Simulation summary

[r2SCAN+rVV10] SrTeSe2 in Pm, self-trapped electron (remark: no self-trapped carrier was found): polaron binding energy = 0.00 eV
[r2SCAN+rVV10] SbAsSe3 in Pnma, self-trapped electron polaron (remark: no self-trapped carrier was found): polaron binding energy = 0.00 eV
[r2SCAN] Al2Ge2O7 in C2/c, self-trapped electron polaron: polaron binding energy = 0.06 eV, Ec − Et = 2.26 eV, energy cost of the lattice distortion = 2.20 eV
[r2SCAN] alpha-NaFeO2-type SrHfN2 in R-3m, self-trapped hole (remark: no self-trapped carrier was found): polaron binding energy = 0.00 eV